DFT (r2SCAN) gives Ca2NbIrO6 in Fm-3m a formation energy from the elements of -2.53 eV/atom.
DFT (r2SCAN) gives Mo4N3 in C2/m a formation energy from the elements of -0.41 eV/atom.